compound; symmetry; system; theory; remark; surface energy per unit area [J m⁻²]
NiAuIn4(101) slab; P4/mmm, no. 123; 14.6 Å thick layer; PET-OMat-S (machine-learned potential); -; 0.57
MgZn4Se4Te; Imm2; (010) surface, 6.1 Å film; SG4; doubtful: it includes the strain energy of another functional's geometry; 0.39
Mo2Si3Ge; Amm2; (010) surface, 4.6 Å film; DFT (PBEsol); -; 2.20
VCo2NiSi5(11-20) slab; P3m1, no. 156; 5.6 Å thick layer; r2SCAN+rVV10; doubtful: the cells may differ in a second way, such as a distortion that only some of them made, so their differences needn't come from the stated change; 2.33
BaCdBiF(100) slab; P4/nmm, no. 129; 4.6 Å thick layer; rev-vdW-DF2; doubtful: it includes the strain energy of another functional's geometry; 0.53
La3Cu(100) slab; Pnma, no. 62; 10.5 Å thick layer; r2SCAN+SOC; doubtful: it includes the strain energy of another functional's geometry; 0.87
SrRhGa3(100) slab; I4mm, no. 107; 8.7 Å thick layer; r2SCAN meta-GGA; -; 0.96
Ti3SnC(100) slab; P4/mbm, no. 127; 8.9 Å thick layer; PET-MAD-S 1.6 (machine-learned potential); doubtful; 2.34
Sc2Cu2In(100) slab; P4/mbm, no. 127; 3.6 Å thick layer; DFT (PBEsol); -; 1.57
CaAuAs(11-20) slab; P-6m2, no. 187; 19.5 Å thick layer; rev-vdW-DF2; doubtful: it includes the strain energy of another functional's geometry; 0.91
inverse Heusler Fe2CoAl(110) slab; -; 6.0 Å thick layer; HISS; doubtful: it includes the strain energy of another functional's geometry; 1.31
AgAl3(100) slab; Pmmn, no. 59; 7.3 Å thick layer; vdW-DF-cx; doubtful: it includes the strain energy of another functional's geometry; 1.23